* monoclinic AlNbO4 in C2/m, (010) surface: r2SCAN meta-GGA surface energy 1.1 J/m²
* MgZnTe3 in Pnma, orthorhombic, temperature: 600, bands: hse06, carriers: electrons, doping: 19: strained cells' stresses (r2SCAN+rVV10) longitudinal modulus, as AMSET was given it 72 GPa
* Cs8NaYZr3As8 in P222, orthorhombic: HSE06 hybrid DFT calculated band gap 1.2 eV
* ScTi2B4C(10-12) slab in P63/mmc, hexagonal: r2SCAN meta-GGA surface energy 3.1 J/m²
* Ba2WO5(100) slab in Pca21, orthorhombic: r2SCAN meta-GGA surface energy 0.7 J/m²
* Rh6Sn5Bi in P21/m: r2SCAN meta-GGA density 10.32 g/cm³, energy above competing phases 0 meV/atom, cohesive energy 4.71 eV/atom, states at Fermi level 0.41 per eV per atom
* Mn13Co10B6 in Fm-3m, cubic: r2SCAN meta-GGA (remark: the magnetic order is undecided) largest atomic moment 3.33 μB, magnetisation 0.34 T, size of the spin polarisation at Fermi level 0.00 %, lead of parallel spins over the best other order -58 meV per magnetic atom
* Pd4S in P-421c, tetragonal, spin-orbit: if heavy: r2SCAN meta-GGA resistivity at 300 K of a square wire 8 nm wide in r2SCAN, with any correction for spin-orbit coupling 66.5 μΩ cm